formula  space group  system  functional  remark  result  lab value
orthorhombic iron boride (FeB4)  Pnnm, #58  (001) surface, d_slab = 4.5 Å  PET-OMat-S (machine-learned potential)  -  surface energy σ 2.54 J m⁻²  -
tetragonal lanthanum copper nitride (La3CuN3)  P4/mmm, #123  neutral vacancy on the La sublattice (6-fold site), supercell size: 28 atoms  r2SCAN  -  density of states within about 0.4 eV of the Fermi energy 0.158 states/eV per atom  -
Ti6In2N  -  (111) film, about 10 Å thick (on the ordered crystal's own axes), with Fe for the outermost In  LDA  -  density of states within about 0.2 eV of the Fermi energy 1.426 states/eV per atom; DOS spin polarization near EF 3.47 %; largest atomic spin magnetic moment 0.195 μ_B  -
triclinic molybdenum oxide (MoO3)  P1, #1  neutral vacancy on the O sublattice (site 9 of 12), supercell size: 32 atoms  r2SCAN  -  computed widest band gap in the vicinity of the Fermi level 1.655 eV; computed energy separation between the highest filled and lowest empty states 0.000 eV  undoped MoO3 (α, orthorhombic, Pnma): optical gap 3.1 eV (powder, 298 K, approximate, UV-Vis diffuse reflectance)
triclinic ClLuO4W  P-1, #2  neutral vacancy on the W sublattice, supercell size: 28 atoms  HSE06  doubtful  computed widest band gap in the vicinity of the Fermi level 2.881 eV; computed energy separation between the highest filled and lowest empty states 2.881 eV; M_tot per cell 0.000 μ_B; largest atomic spin magnetic moment 0.572 μ_B  -
trigonal scandium copper zinc silicide (Sc3CuZn3Si2)  P31m, #157  Sn replacing Si, 1/6 substitution  r2SCAN+rVV10+SOC  -  density of states within about 0.4 eV of the Fermi energy 0.291 states/eV per atom  -
tetragonal Ga2SeSi  I-42d, #122  -  PET-OMat-S (machine-learned potential)  -  VRH shear modulus G 34.60 GPa; modulus of elasticity (Hill average) 85.85 GPa; c11 87.02 GPa; c12 40.68 GPa; c13 38.01 GPa; c33 89.16 GPa  -
tetragonal silver thallium indium sulfide (Ag2TlInS4)  I-4, #82  -  PET-MAD-S 1.6 (machine-learned potential)  -  E_form -0.42 eV atom⁻¹  -
monoclinic intermetallic Ni3PdAu3In2  Cm, #8  -  HSE06  -  E_form -0.15 eV atom⁻¹  -
Sr2Ca4La  P3m1  -  r2SCAN  -  density of states within about 0.4 eV of the Fermi energy 1.325 states/eV per atom  -
Mg2CdZnS4  Cm  (010) surface, 6.0 Å film  r2SCAN  -  EA 3.19 eV  -
monoclinic S2SeSn2Te  Pm, #6  nanosheet, number of layers: 2  r2SCAN+D3(BJ)  -  mean nearest-neighbour distance 2.672 Å; vertical distance between the top and bottom atoms 9.538 Å; average interlayer spacing 6.271 Å  -
Cs2NbBr2I4  I4/mmm  neutral Cs vacancy, 36-atom cell  HSE03  -  density of states within about 0.4 eV of the Fermi energy 0.435 states/eV per atom  -
Pt2AuAg8  C2/m  -  WC  -  density of states within about 0.4 eV of the Fermi energy 0.333 states/eV per atom  -
monoclinic cesium iridium oxide (Cs4IrO4)  C2/m, #12  -  PBEsol+SOC  -  largest atomic spin magnetic moment 1.318 μ_B; maximum absolute local orbital moment 0.127 μ_B  -
monoclinic lanthanum tantalum niobium oxide (La2TaNbO8)  P2, #3  P replacing O (site 1 of 4), 12.5% P-doped  PBEsol+SOC  doubtful  computed widest band gap in the vicinity of the Fermi level 0.711 eV  -
rhombohedral tantalum chromium oxide (Ta2Cr2O11)  R-3m, #166  -  PET-OMat-S+D3(BJ) (machine-learned potential)  -  K0 40 GPa  -
ZrSe2  R-3m  -  LDA  doubtful: it includes the strain energy of another functional's geometry  E_form -1.33 eV atom⁻¹  -
orthorhombic rhodium molybdenum tungsten oxide (Rh2MoWO10)  Pmm2, #25  -  LDA  doubtful: it includes the strain energy of another functional's geometry  mixing energy relative to RhMoO5 and RhWO5 in the Pmma structure -2.101 meV atom⁻¹  -
trigonal yttrium nickel aluminum germanide (Y3NiAl3Ge2)  P31m, #157  neutral Ge antisite on the Al site, supercell size: 27 atoms, reference: pure elements  r2SCAN  -  formation energy E_f 0.37 eV  -
V2Se3  -  neutral Se vacancy (site 1 of 3) in a sheet, 30-atom cell, V-rich  MACE-MPA-0 (machine-learned potential)  -  formation energy E_f 1.37 eV  -
triclinic Cd2NO7Sn4Zn2  P1, #1  well-separated dopants  r2SCAN+D3(BJ)  doubtful: the reference from which the result counts may be unsound  pair interaction energy E_int (negative values indicate attraction) 0.015 eV  -
tetragonal Br4Cl2Cs2Po  I4/mmm, #139  (101) surface, d_slab = 6.3 Å  SCAN+rVV10  -  VBM depth below vacuum 6.65 eV  -
monoclinic intermetallic Ba4CuAu2  C2/m, #12  -  HISS  -  V/N 41.4 Å³/atom  -